{"formula": "Cs2PbZn2S4", "sg": "C2/m", "xc": "HSE", "formation energy from the elements [eV/atom]": -0.99}
{"formula": "Pb5SnSe3Te3", "sg": "Cm, No. 8", "case": "neutral Sn-on-Te antisite (Sn_Te) (site 1 of 3), supercell of 36 atoms", "xc": "r²SCAN", "mean outward displacement of first-shell atoms from the defect site [Å]": -0.087, "greatest distance moved by any host atom [Å]": 0.174}